With r²SCAN with HSE06 band edges, we obtain for Ba$_{Al}$ in luzonite-type Ga$_3$AlAs$_4$ (an ordered alloy, in the growth that favours it most, with chemical potentials relative to the elements of -2.64 eV for Ba and -1.1 eV for Al) (remark: not converged with the cell's size; not checked against measurements) a formation energy in the +2 charge state with the Fermi level at the valence band maximum of 3.63 eV, a formation energy in the +1 charge state with the Fermi level at the valence band maximum of 3.31 eV, a formation energy in the 0 charge state with the Fermi level at the valence band maximum of 3.62 eV, a formation energy in the -1 charge state with the Fermi level at the valence band maximum of 4.38 eV and a defect formation energy E^f for a mid-gap Fermi level of 3.54 eV.
With r²SCAN+rVV10 on rev-vdW-DF2 geometries, we obtain for an ordered monolayer of the thiol C11H24OS (R-SH → RS* + ½ H2, R = 11-hydroxyundecyl) on pristine (110) facet of Ta (4.35 molecules per nm², 1 per cell) (remark: this kind of calculation missed its lab check; such changes were mostly too negative; its size may be too small, as electrons may leak into the layer) a change in work function after coating (Δφ) of -3.41 eV.
With HSE06 hybrid DFT, we obtain for the C$_{Si}$–v$_{Si}$ pair in 4H-silicon carbide (P6$_3$mc) (on the hexagonal site of Si and the quasi-cubic site of Si, net spin 3 μB at charge -1 and 2 μB at charge -2) (remark: the spin is unsure; such barriers missed their lab check, and real ones can be far lower) a Marcus-theory energy barrier to electron capture, initial charge -1 of 0.15 eV.
Calculations on Mn$_{Si}$ in zinc blende SiGe (an ordered alloy, charge -2, spin 5/2, about Td symmetry, nucleus: Mn with 4 Ge at 2.46 Å, part of the defect and with the most spin) with DD-PBE0 on HSE06 geometries (remark: transition-metal guests' couplings missed their lab check; the orbital term is left out, and may be large) yield an A$_{iso}$(⁵⁵Mn) of -38.7 MHz and a ⁵⁵Mn anisotropic hyperfine coupling b (A∥ = a + 2b) of 0.00 MHz.
With r2SCAN meta-GGA, we obtain for a Ga atom (bonded to 4 O; 3.84 Å from the defect) at interstitial H (charge +1; as a hydroxyl; nearest metals Ga at 2.3 Å, Ga at 2.3 Å, Zn at 2.4 Å, Ga at 2.7 Å and Zn at 3.0 Å) in gallium zinc oxide (amorphous, 1 Ga per 1 Zn) (remark: not checked against measurements; a learned potential made the glass; includes a lasting rearrangement of the glass; without the cell's charged background, about 0.2 eV higher per unit of positive charge; with the core hole its sign may differ) a Ga 1s BE shift (initial state only) vs. mean Ga BE of the defect-free film of -0.16 eV and an initial-state Ga 1s core-level binding energy shift relative to the same atom in the defect-free structure of -0.08 eV.
Calculations on N$_{O}$ in bixbyite indium oxide (net spin 1 μB at charge 0 and 0 μB at charge -1) with HSE06 hybrid DFT (remark: the host also self-traps holes; such values missed their lab check) yield an emission linewidth at 0 K for hole capture by the -1 charge state of 0.43 eV.
With r²SCAN on r²SCAN+rVV10 geometries, we obtain for the reaction Ti-O + NH3 → Ti-NH2 + H-O of one molecule with one Ti-O bond in SrTiO$_3$ glass (at one 1.98 Å bond picked for a low transition state and for a low product, with the attacked Ti bonded to 5 O, and the leaving O to 3 Ti and 1 Sr at angles of 96°, 107° and 156° to the bond) (remark: barely checked against measurements; a learned potential made the glass; other bonds change too; probably about 0.2 eV too low, to judge by coupled cluster on molecules; the search is unsure in glasses with a metal; the attacked bond doesn't fully break) a transition state energy E$_{TS}$ (referenced to the free gas and pristine glass) of 0.42 eV and an activation barrier ΔE‡ referenced to the molecule's most stable precursor state at the bond of 0.17 eV.
With PBEsol on r²SCAN geometries, we obtain for vacancy-mediated Rh diffusion in tantalum nitride (TaN) (P$\bar{6}$m2) (on N's site, paired with a vacancy of N) (remark: not checked against measurements) a binding energy of the solute–vacancy pair (positive values mean binding) of 1.07 eV.
With r²SCAN with half a core hole, we obtain for an O atom (neighbours Zn at 1.88 Å (which has 3 O), Zn at 1.90 Å (4 O), Zn at 1.92 Å (4 O); 3.35 Å from the defect) at an O vacancy (charge 0; the missing O was bonded to 4 Zn; nearest metals Zn at 1.6 Å, Zn at 1.7 Å, Zn at 1.8 Å, Zn at 2.0 Å and Zn at 3.4 Å) in indium zinc oxide (amorphous, 1 In per 5 Zn) (1 eV broadening, energy scale calibrated to ZnO's measured peak) (remark: not checked against measurements; a learned potential made the glass) an oxygen K-edge photoabsorption cross section at peak 1 of 4 of 0.74 Mb, a X-ray absorption cross-section σ at the 2nd of 4 O K-edge peaks of 0.99 Mb, an oxygen K-edge X-ray absorption cross section at peak 3 of 4 of 0.52 Mb and an oxygen K-edge X-ray absorption cross section at peak 4 of 4 of 0.49 Mb.
Calculations on an O atom (bonded to 4 In at 2.15 to 2.37 Å) in indium zinc oxide (amorphous, 2 In per 1 Zn) (defect-free, quenched sample 4) with HSE06 on r²SCAN geometries (remark: such values missed their lab check; a learned potential made the glass) yield a nuclear quadrupole coupling constant C_Q of ¹⁷O of 3.88 MHz.
Calculations on the band of the umbrella of CH3 bonded to Ir (one mode per cell) at the reacting site after the step SiMe3* → SiMe2* + Me* (earlier: SiMe3(NMe2) dissociates at its bond to NMe2) on bare Ir(111) (1.0 nm² cell) with DFT (PBEsol) (remark: not checked against measurements; the product may have lower forms) yield an I$_{IR}$ per cell (E ⊥ surface) of 0.4 km/mol.
With DD-RSH-CAM, we obtain for Ca$_{Sc}$ in cubic scandium oxide (Ia$\bar{3}$) (on the 8a site with 6 O neighbours at a mean 2.12 Å) (remark: this charge state isn't settled) a minimum Ca–O interatomic distance in charge state +3 of 2.19 Å and a displacement of Ca from the lattice site in charge state +3 of 0.53 Å.
Calculations on Mn$_{La}$ in A-lanthanum oxide (charge +2, spin 1, about C3v symmetry) with HSE06 hybrid DFT yield a N↑ − N↓ summed over all La atoms of 0.01 electrons, a N↑ − N↓ summed over all Mn atoms of 1.85 electrons and a N↑ − N↓ summed over all O atoms of 0.14 electrons.
Calculations on one He atom in TiSi$_2$O$_6$ glass (at one cell's bottleneck, in a ring of 1 Ti, 7 Si and 8 O atoms, centred 1.73 Å from the nearest atom of the undisturbed glass, closest contact He to O 2.40 Å) with rev-vdW-DF2 on r²SCAN+rVV10 geometries (remark: not checked against measurements; a learned potential made the glass) yield an activation energy of permeability (peak of the lowest-barrier path across the glass, gas-phase reference) of 0.32 eV and an activation energy for diffusion, from the most stable site to the top of the easiest path through the glass of 0.37 eV.
Calculations on an In atom (in CH2In; bonded to C, and to 2 O of the surface) of the adsorbed product of the step O-InMe2* → O-In(CH2)* + CH4 (earlier: InMe3 binds at O-H and loses Me as CH4) on α-cristobalite SiO$_2$(101) slab with single (Q3) silanols at a coverage of 4.9 nm⁻² (coverage 0.61 per nm²) with r²SCAN+rVV10 (remark: the product may have lower forms) yield an interatomic distance between bonded In and C atoms of 2.03 Å, a d$_{min}$(In_ads–O_surf) of 2.03 Å, a longest adsorbate–surface In–O bond of 2.43 Å and a height above the topmost non-hydrogen atom of the adsorbate-free surface of 0.9 Å.
Calculations on a Si atom (bonded to 2 H and 2 N) of intact adsorbed SiH2(NHtBu)2 on pristine ruthenium (0001) substrate (coverage 0.63 per nm²) with RPBE ΔSCF on r²SCAN+rVV10 geometries (remark: not checked against measurements; at best metastable, as a reacted form is lower) yield a core-level Si 2p3/2 binding-energy shift (relative to Si bonded to 2 H and 2 N in gaseous SiH2(NHtBu)2, after adding the adsorbate-free surface's work function) of -0.37 eV.
With HSE06 hybrid DFT, we obtain for C at an interstitial site near the interface of nitrided SiO$_2$ on 4H-SiC(11$\bar{2}$0) (7.3 Å into the 4H-SiC from interface 2, bonded to 1 C + 2 Si at charge +2, bonded to 1 C + 3 Si at charge -2) (remark: one site in one model; this method missed its lab check) an E$_{vert}$(-1 → -2) − E$_V$ in 4H-SiC of 3.27 eV, a relaxation energy after the vertical transition from charge -1 to -2 of 0.42 eV, an E$_{vert}$(-2 → -1) − E$_V$ in 4H-SiC of 2.39 eV, a relaxation energy after the vertical transition from charge -2 to -1 of 0.47 eV and a mass-weighted displacement ΔQ between charge states -1 and -2 of 1.1 amu^½ Å.
With DFT (PBEsol), we obtain for Sn substituting for Si at the (131) twin boundary in C54 TiSi2 (one solute atom per 0.73 nm², with a the shortest axis and c the longest) (remark: not checked against measurements) a Rice-Wang change in cleavage work per impurity atom (negative when embrittling), impurity at its minimum-energy site on either cleaved surface of -1.38 eV.
With r²SCAN+rVV10, we obtain for a single H$_2$O molecule on suspended single-layer h-BN containing a one-ring, six-atom vacancy with 6 singly H-terminated edge atoms (at the transition state for passing through) an aperture expansion (mean in-plane nearest-neighbor displacement away from the guest) of 0.09 Å.
With r2SCAN meta-GGA, we obtain for an O atom (bonded to 1 In and 2 Ga at 1.84 to 2.17 Å) in indium gallium oxide (amorphous, 3 In per 1 Ga) (defect-free, quenched sample 7) (remark: such values missed their lab check; a learned potential made the glass) a nuclear quadrupole coupling constant C_Q of ¹⁷O of 5.77 MHz and an EFG asymmetry parameter η of 0.34.
Calculations on Zn(C$_2$H$_5$)$_2$Cl(a) + WO$_2$Cl(a) → WO$_2$(C$_2$H$_5$)Cl(a) + Zn(C$_2$H$_5$)Cl(a) on a W(110) surface with optB88-vdW//rev-vdW-DF2 (remark: the same calculation in rev-vdW-DF2 missed its lab check; a bond is so stretched that an adsorbate may be little more than its pieces; the barrier may be far too high, as the path may not begin at the reactant's lowest pose; the path may not begin at the reactant's pose; only an estimate, as no saddle converged; a reactant or product has no intact minimum) yield a reaction barrier referenced to the separately adsorbed reactants of 0.27 eV.
Calculations on the formation of [V(C$_2$H$_5$O$_7$P$_2$)(OH)(H$_2$O)$_3$]⁻ and 2 H$_2$O from aqueous [V(H$_2$O)$_6$]³⁺ and C$_2$H$_4$O$_7$P$_2$⁴⁻ (ligand, in any protonation state: 1-hydroxyethane-1,1-diphosphonate) with PBE0-D3(BJ)/SMD//B3LYP-D4 with no outer waters (remark: the same calculation in ωB97M-V/SMD missed its lab check; the method's mean absolute error on like measurements is 10.0 log units) yield a log10 of the stability constant at 25 °C of 54.2.
With r²SCAN+rVV10, we obtain for Fe$_{Bi}$ in α-bismuth telluride an iron Bader net charge at a total defect charge of 0 of 0.88 e and an iron Bader net charge at a total defect charge of -1 of 0.80 e.
With DFT-LDA, we obtain for zinc blende AlN with Mg on 25% of the cation sites and Ge on 25% of the cation sites (stress-free, one quasi-random Al24Mg12Ge12N48 cell) (remark: not checked against measurements) a unit-cell dimension a of 4.431 Å.